1. vacuum-separated HfO2 (001) slab containing 6 cation planes and constructed from the non-centrosymmetric orthorhombic structure (space group Pca2_1), polar axis c, 1×2 cell, with 2 × (OH⁻ added on the positive face and H⁺ added on the negative face), doped with 1 La for Hf and 1 F for O per 52 Å² cell, dopants in the outermost cation layer at the polarization's positive face: one-shot HSE06 on r²SCAN+rVV10 orbitals and geometries (remark: the same calculation in r2SCAN+rVV10 missed its lab check) segregation energy from the film's middle (negative if favorable) -1.473 eV per La
2. vacuum-separated Hf0.5Zr0.5O2 (001) slab containing 6 cation planes and constructed from the non-centrosymmetric orthorhombic structure (space group Pca2_1), polar axis c, Hf and Zr in alternate planes, 1×2 cell, with 2 × (OH⁻ added on the positive face and H⁺ added on the negative face), doped with 1 La for Hf and 1 interstitial H per 53 Å² cell, dopants in the outermost cation layer at the polarization's negative face: r²SCAN+rVV10 (remark: this method missed its lab check; includes a lasting rearrangement of the host with the dopants in the middle) segregation energy from the film's middle (negative if favorable) -2.289 eV per La